DFT results

pristine GaP(110), etch step *PH2 + *PH → *P + PH3(g) (PH3 forming from PH2 and a neighbouring PH; once the site has reacted with 3 HBr), periodic slab with a lateral area of 1.25 nm² by HSE06-D3(BJ)//r2SCAN+rVV10 (remark: not checked against measurements; the initial surface may have a lower form; the product's form varies between like surfaces) -> E<sub>a</sub>,rev (from adsorbed products) 0.90 eV
dissociation of adsorbed Rh(hfac) into adsorbed Rh(CF<sub>3</sub>C(O)CC(CF<sub>3</sub>)O) and adsorbed H on Rh(100), hfac: hexafluoroacetylacetonate by optB88-vdW//rev-vdW-DF2 (remark: the same calculation in rev-vdW-DF2 missed its lab check; a bond is so stretched that an adsorbate may be little more than its pieces; the barrier may be far too high, as the path may not begin at the reactant's lowest pose) -> activation energy from the adsorbed reactant 0.93 eV
Si(001) 2x1 (rest of the surface covered with Cl), reaction P(SiH3)3(g) → P(SiH3)2* + SiH3* (dissociative adsorption) at the two atoms of one dimer (bare Si and bare Si), periodic cell with a 2.36 nm² cross section by r2SCAN+rVV10 -> final-state P–Si bond length (new bond) 2.24 Å, length of the new Si-Si bond in the product 2.35 Å
Fe/Cu(110) (single adatom) by transition-state theory on PBEsol with r2SCAN+rVV10's prefactor (remark: the same calculation in r2SCAN+rVV10 missed its lab check on barriers; the adatom is metastable, as it's lower once it enters or rearranges the surface) -> surface-diffusion hop rate per path, second-lowest-barrier direction, 25 °C 4.4e-16 s⁻¹, surface-diffusion hop rate per path, second-lowest-barrier direction, 100 °C 2e-10 s⁻¹, surface-diffusion hop rate per path, second-lowest-barrier direction, 250 °C 0.00053 s⁻¹, surface-diffusion hop rate per path, second-lowest-barrier direction, 400 °C 2.0 s⁻¹